Compound & Space group & Case & Theory & Remark & Result \\
\hline
amorphous InGaZnO$_4$ generated with a cooling rate of 270 K/ps & - & O atom (bonded to 2 In, 1 Ga and 1 Zn at 1.89 to 2.24 Å), defect-free, quenched sample 2 & r2SCAN & such values missed their lab check; a learned potential made the glass & C_Q (e²qQ/h) of ¹⁷O 2.21 MHz; quadrupolar asymmetry parameter η$_Q$ 0.87 \\
the aqueous cleavage of the Si-N bond of SiH3-NHSiH3 (a cluster model of hydrogen-rich nitride or polysilazane) by water (helped by H3PO4) & - & 3 further explicit waters, etchant at 1 mol/L, associative path & PBE0-D3(BJ)/SMD//B3LYP-D4 & this method missed its lab check; ωB97M-V's Si-N barriers are far below those from measured etch rates & ΔG‡ at 25 °C (maximum rise in G from the reactants or any prior minimum) 51.7 kJ mol⁻¹; log10 of the Eyring rate constant per bond (s⁻¹) at 25 °C and 1 M etchant 3.7 \\
reaction Ir(acac)3* → Ir(CH3C(O)CC(CH3)O)(acac)2* + H* on Ir(111) precovered with 1.9 acac per nm² & - & 1.61 nm² cell, acac: acetylacetonate & harmonic transition-state theory on RPBE//rev-vdW-DF2 & the barrier may be too high, as the path starts above the reactants' lowest state; may be too fast, as any rise to the separated fragments isn't counted; the reactant is unbound in this method, so this means little & log10 of the forward rate constant in s⁻¹ at 200 °C -31.9; log10 of the forward rate constant in s⁻¹ at 300 °C -24.7; log10 of the forward rate constant in s⁻¹ at 400 °C -19.5 \\
gold (Au) & Fm$\bar{3}$m, cubic & substitutional Cr on the Au site at the (111) intrinsic stacking fault & PBEsol on r2SCAN geometries & not checked against measurements & E$_{seg}$ at the site nearest the fault plane, negative for binding 0.046 eV; E$_{seg}$ at the most stable site near the fault, negative for binding 0.002 eV \\